DFT results

Compound; Space group; Case; Theory; Remark; Result
Ru2PdNiGe4; Pm; -; HSE06 hybrid DFT; -; DOS within ~0.4 eV of EF 0.211 states/eV per atom
K2NbRuO6; Fm-3m; neutral H(i), 40-atom supercell; r2SCAN meta-GGA; -; DOS within ~0.4 eV of EF 0.474 states/eV per atom
Ta2Ru; Fmmm; -; vdW-DF3-opt2; doubtful: the average over energy may be far from the value at the Fermi level itself, and can even change the other way; DOS within ~0.4 eV of EF 0.813 states/eV per atom
CaCu2O3; Pmmn; H(O) (4-fold site), with 8.33% hydrogen; GGA-PBEsol; -; DOS within ~0.4 eV of EF 0.280 states/eV per atom
Sc3RhPt3; R-3; -; r2SCAN meta-GGA; -; DOS within ~0.4 eV of EF 0.467 states/eV per atom
Sr4RuMnO8; Cmmm; -; HSE06 hybrid DFT; not the ground state; "DOS within ~0.4 eV of EF 0.101 states/eV per atom; spin polarization near the Fermi level -7.55 %; maximum spin magnetic moment on a single atom 3.046 Bohr magnetons"
LaCoIr; Imma; Pt substituting for Co, 25% Pt; OFR2; -; DOS within ~0.4 eV of EF 0.932 states/eV per atom
ordered MgIn0.5Ga0.5; P4/mmm; -; HSEsol; doubtful: differences from other cells or methods may come from unequal k-meshes, smearings or other settings; DOS within ~0.4 eV of EF 0.298 states/eV per atom